Computed values

formula  space group  system  theory  remark  result
GaInO4Zn  R3m, #160  substitutional Hf impurity at the In site (Hf_{In}), ordered model, charge +1, no free-carrier scattering, 1e20 defects/cm³  r2SCAN + T-matrix and Boltzmann transport  this method missed its lab check on dopants that give free carriers; the defect's scattering is probably a little low; the real, disordered material conducts heat much less well  avg. phonon-defect relaxation rate 1/τ_def (f = 0.5 THz) 0.0083 ns⁻¹; avg. phonon-defect relaxation rate 1/τ_def (f = 1 THz) 0.20 ns⁻¹; avg. phonon-defect relaxation rate 1/τ_def (f = 1.5 THz) 3.2 ns⁻¹; avg. phonon-defect relaxation rate 1/τ_def (f = 2 THz) 1.9 ns⁻¹; avg. phonon-defect relaxation rate 1/τ_def (f = 3 THz) 42 ns⁻¹; avg. phonon-defect relaxation rate 1/τ_def (f = 4 THz) 49 ns⁻¹
a 5-atom Mo cluster on monolayer 1T-PtSe2  -  unreacted with the surface  DFT (PBEsol)  the same calculation in r2SCAN+rVV10 missed its lab check; rests on an intact structure that is metastable against reacting with the surface; the flat form isn't level  energy of the heaped or upright form less the flat-lying form -1.12 eV
oxygen-deficient ferroelectric o-phase HfO2 (Pca2_1), uncompensated, O-site vacancy fraction 1.56%  -  stress-free, Hf32O63 cell, uniform polarization reversal with the polar and spacer layers swapping roles  DFT (PBEsol)  not checked against measurements  end-point energy difference of the switching path (final minus initial) at fixed dopant arrangement 7.7 meV per formula unit; ferroelectric polarization Ps along c, half of the total reversal 2P_s 55.0 μC/cm²
formation of SiH2F(OH) and Si2H6 from HF and SiH2(OH)(SiH2SiH3) in aqueous solution  -  undissociated molecules at 1 mol/L in pure water, no explicit solvent  r2SCAN-D4/SMD//B3LYP-D4  checked against only a few measurements; the continuum hydrates HF too weakly  free energy of reaction ΔGr (T = 25 °C) -142.7 kJ/mol